DFT results

We ran HSEsol on a (1 0 0)-oriented surface of tetragonal TiAlN (I$\bar{4}$m2) (film thickness 8.3 Å) and found that its vacuum work function is 3.36 eV.
When hexagonal SrCu$_{2}$Sn (P6$_{3}$/mmc) is calculated with HSE06 (remark: doubtful: it includes the strain energy of another functional's geometry), the formation enthalpy is -0.31 eV atom⁻¹.
When the (001) surface of Pd8AuIn2 (C2/m) (12.1 Å film) is calculated with PET-MAD-S 1.6 (machine-learned potential), the surface formation energy is 1.50 J/m².
We ran AM05 on substitutional Bi on the Mn site in orthorhombic Li$_{2}$MnSiO$_{4}$ (Pmn2$_{1}$) (substitution level 1/4) and found that its cell spin magnetic moment is 14 Bohr magnetons and its highest spin moment of any atom is 3.890 Bohr magnetons.
We ran r2SCAN on substitutional Rh on the Hf site in AlB2-type HfB$_{2}$ (P6/mmm) (substitution level 1/8) and found that its substitution energy is 4.41 eV.
When monoclinic Li$_{2}$MgZrSe$_{4}$ (P2/m) is calculated with Hartree-Fock, the average volume per atom is 22.3 Å3/atom.
We ran r2SCAN on a neutral In-on-Sn antisite in Ba5In2Sn (Fmmm) (32-atom cell) and found that its average outward displacement of the defect's nearest neighbors is 0.029 angstrom and its max. displacement of host atoms is 0.381 angstrom.
We ran AM05 on substitutional Au on the Ni site in tetragonal RhNi$_{2}$Zn$_{3}$ (P4/mmm) (substitution level 1/8) (remark: doubtful: it includes the strain energy of another functional's geometry) and found that its substitution energy is 0.24 eV.
We ran HSE06 on triclinic Bi$_{4}$YIn$_{3}$O$_{12}$ (P1) and found that its computed energy band gap is 4.16 eV.
When Pd substituting for Ir in ScIrO4 (P21/c) (1 in 8) is calculated with optB86b-vdW (remark: doubtful: it includes the strain energy of another functional's geometry), the substitution energy is 1.26 eV.
When rhombohedral SrCrF$_{6}$ (R$\bar{3}$m) is calculated with HSE06 (remark: doubtful: the run may have ended in a false, metastable or unconverged electronic or spin state), the computed energy band gap is 0.00 eV.
We ran r2SCAN on a (100) film of Sr2RhCuO6 (about 10 Å thick, with S for the outermost O) and found that its magnetization M is 0.18 μB/atom.